crystal & space group & case & theory & calculated band gap [eV] \\
\hline
In$_{3}$O$_{8}$Sc$_{4}$Tl & Pm, #6 & - & hybrid DFT (HSE06) & 1.93 \\
Br$_{2}$CaH$_{4}$O$_{2}$ & C2/m, #12 & - & r2SCAN0 & 7.18 \\
B$_{4}$Ni & R$\bar{3}$m, #166 & (11$\bar{2}$0) slab, 5.8 Å film & DFT (r2SCAN) & 0.00 \\
C$_{2}$Nb$_{4}$SSn & P$\bar{6}$m2, #187 & - & HISS & 0.00 \\
CoCu$_{3}$Ni$_{3}$ & Imm2, #44 & - & DFT (r2SCAN) & 0.00 \\
ordered InP$_{0.75}$As$_{0.25}$ & - & (11$\bar{2}$0)-oriented slab, about 10 Å thick ({110} on the underlying cubic axes), with N for the outermost As & hybrid DFT (HSE06) & 1.47 \\
Sr3SSe2 & Immm & (010) surface, 6.1 Å film & WC & 2.62 \\
Ca$_{2}$InIr$_{2}$Sn$_{3}$ & Cm, #8 & (010) slab, 6.5 Å film & DFT (LDA) & 0.00 \\
AgHg2GaS2Se2 & Cm & - & hybrid DFT (HSE06) & 0.72 \\
AgNi$_{3}$Pt$_{2}$Rh$_{3}$ & Cm, #8 & - & DFT (PBEsol) & 0.00 \\
SrPtZn & P-6m2 & (11-20) surface, 10.8 Å film & hybrid DFT (HSE06) & 0.00 \\
ordered AlAs$_{0.6}$Sb$_{0.4}$ & Cm, #8 & - & MS0 & 1.51 \\